wz-AlN:Zn,Si with 4.17% Zn and 4.17% Si as percentages of all cation sites (stress-free, one quasi-random Al44Zn2Si2N48 cell, single domain) was studied in PBEsol (remark: not checked against measurements), where its stiffness coefficient C11 equals 374 GPa, its stiffness coefficient C12 equals 136 GPa, its stiffness coefficient C13 equals 106 GPa, its stiffness coefficient C33 equals 357 GPa and its stiffness coefficient C44 equals 109 GPa.
rock salt-type GaN:Ca,Zr (16.7% Ca, 16.7% Zr, relative to all cations) (stress-free, one quasi-random Ga32Ca8Zr8N48 cell) was studied in PBEsol (remark: not checked against measurements), where its a-axis lattice constant equals 4.505 angstrom.
The etch step (*O)SiF3 + H2O(g) → *OH + SiF3(OH)(g) (H2O breaking the last Si-O back bond; once the site has reacted with 2 HF) on fluorine-covered α-cristobalite SiO2(101) at 4.9 F atoms/nm² (1.63 nm² cell) was studied in r2SCAN+rVV10 (remark: not checked against measurements), where its reactant adsorption energy (negative if bound) equals -0.61 eV, its reaction energy from separated reactants to separated products equals 0.24 eV, its ΔE_rxn (separated reactants → separated products, best site found) equals 0.17 eV, its reaction energy before product desorption (relative to isolated reactants) equals -0.40 eV and its energy required to desorb the volatile reaction product equals 0.64 eV.
Within dielectric-dependent r2SCAN hybrid on r2SCAN geometries, Fe on an interstitial site at the Shockley partial with a 90° angle between Burgers vector and dislocation line in Si in #227 (Burgers vector 1/6⟨112⟩, line along ⟨110⟩, glide plane (111), core structure: glide set, with the double-period reconstruction, one defect per 15.4 Å of line) (remark: the same calculation in r2SCAN missed its lab check) is found to have an Eb to the dislocation (q = +1, Eb > 0 attractive) of 0.18 eV.
An ordered monolayer of the alkyne C14H26 (R-C≡CH → RCC* + ½ H2, R = dodecyl) on pristine W(110) (4.72 molecules per nm², 1 per cell) was studied in optB88-vdW on rev-vdW-DF2 geometries (remark: not checked against measurements), where its ΔE_rxn per molecule (vs uncoated surface + gas, negative if favourable) equals -4.82 eV.
An O atom (bonded to 3 Ga; 3.98 Å from the defect) at an O vacancy holding two H (charge 0; as two H on metals; the missing O was bonded to 4 Ga; nearest metals Ga at 1.8 Å, Ga at 2.1 Å, Ga at 2.2 Å, Ga at 2.3 Å and Ga at 3.2 Å) in glassy Ga2O3 was studied in LAK on r2SCAN geometries (remark: such values missed their lab check; a learned potential made the glass), where its oxygen-17 quadrupolar coupling C_Q equals 5.09 MHz.
titanium-doped R3m InGaZnO4 with a dopant concentration of 1.4×10²¹ cm⁻³ (11.1% of the zinc sites) (crystal with Ga and Zn in separate layers, periodic array of neutral dopants, at the undoped r2SCAN lattice, no spin-orbit coupling) was studied in TASK on r2SCAN geometries (remark: the same calculation in HSE06 missed its lab check), where its c-axis optical effective mass of the undoped host at the same electron density in the rigid-band approximation equals 0.557 m₀ and its optical effective mass perpendicular to the c axis (undoped host, rigid bands, same electron concentration) equals 0.444 m₀.
Within optB88-vdW//r2SCAN+rVV10, dicarbonyl(cyclopentadienyl)(ethyl)ruthenium adsorbed on a full inhibitor layer of acetylacetone (enol) (bound by Hacac → C5H7O2* + ½ H2; 2.5 per nm²), less one molecule per cell, on bare Ru(0001) (1.57 nm² cell) (remark: not checked against measurements; it binds more strongly between the inhibitors) is found to have an E_ads of the molecule (negative = bound) of -0.99 eV.
Al2Me6 adsorbed on hydroxylated α-Al2O3(0001), with 15.3 bridging OH per nm² (coverage 0.73 per nm², intact) was studied in r2SCAN+rVV10 (remark: partly dissociated, with a bond stretched by over 18%), where its net charge of the adsorbed species by Bader partitioning equals 0.06 e and its shift in the local vacuum level above the surface upon adsorption equals 1.07 eV.
The band of the bend of SiH bonded to three C (6 modes per cell) at the reacting site after the step Si-H* + SiMe3(NMe2) → Si-SiMe3* + HNMe2 on 4H-SiC(0001), with one H on each top Si atom (1.0 nm² cell) was studied in r2SCAN+rVV10 (remark: not checked against measurements; the product may have lower forms; less sure, as it couples to atoms that were held), where its per-cell infrared absorption intensity for light polarized normal to the surface equals 0.4 km/mol.
Within transition-state theory on optB88-vdW//r2SCAN+rVV10, tricarbonyl(trimethylenemethane)ruthenium adsorbed on a full inhibitor layer of 1-hexyne (bound by BuCCH → C6H9* + ½ H2; 6.1 per nm²), less one molecule per cell, on bare Cu(111) surface (1.48 nm² cell, gas at 10 Pa) (remark: not checked against measurements; with estimated vibrations) is found to have a log10 of the equilibrium fractional coverage by the intact molecule at 250 °C, ignoring reactions of -8.2.
Within CCSD(T)//PBE0-D3(BJ), the gas-phase reaction AlH2(SiMe3) → AlH2 + SiMe3 (remark: not checked against measurements) is found to have a ΔH_diss(298 K) of the bond of 285.8 kJ mol⁻¹.